Ti2NbCN2(001) [I4/mmm], 12.8 Å thick by r²SCAN => density of electronic states g(E) within roughly 0.2 eV on either side of the Fermi level 0.326 states/eV per atom
VCo2Ni [R-3m], (0001) surface, 17.9 Å film by r²SCAN (remark: doubtful) => density of electronic states g(E) within roughly 0.2 eV on either side of the Fermi level 0.658 states/eV per atom, spin polarization near the Fermi level -63.00 %, largest single-site spin moment (m_max) 1.886 Bohr magnetons
Ca5Pb3 [P63/mcm], (10-11) surface, 13.0 Å film by PBEsol => density of electronic states g(E) within roughly 0.2 eV on either side of the Fermi level 0.467 states/eV per atom
Co6BSn2 [Fm-3m] by PBEsol => density of electronic states g(E) within roughly 0.2 eV on either side of the Fermi level 1.023 states/eV per atom, spin polarization near the Fermi level 4.43 %, Hill shear modulus 109.8 GPa, Young's modulus E in the Hill approximation 279.4 GPa, elastic tensor component C11 332.0 GPa, elastic tensor component C12 141.5 GPa